Simulation summary

1. Hf1 Li2 Pb1 Se4 (space group No. 25), under 1 GPa pressure: PBEsol (remark: doubtful) hole effective mass (harmonic mean over directions) 0.431 m_0
2. Ba2 Bi1 O6 Ta1 (space group No. 25), lattice fixed to that of Pb₂BiTaO₆: PBEsol (remark: doubtful) hole effective mass (harmonic mean over directions) 1.041 m_0
3. Hf1 O6 Sn1 Sr2 (space group No. 123), under 4 GPa pressure: PBEsol (remark: doubtful) hole effective mass (harmonic mean over directions) 1.289 m_0
4. Hf3 N4 O6 Zr3 (space group No. 8), applied [001]–[100] shear of +0.75%: r²SCAN (remark: doubtful) hole effective mass (harmonic mean over directions) 1.398 m_0
5. Ba1 Hf1 O6 Sn1 Sr1 (space group No. 129): PBEsol (remark: doubtful) hole effective mass (harmonic mean over directions) 1.239 m_0
6. Li2 O6 Sb1 Ta1 (space group No. 148): revTPSS hole effective mass (harmonic mean over directions) 2.013 m_0
7. Ga3 Ru1 (space group No. 136): GLLB-SC hole effective mass (harmonic mean over directions) 0.275 m_0
8. ordered GaSe₀.₅S₀.₅ (space group No. 187): LDA hole effective mass (harmonic mean over directions) 0.270 m_0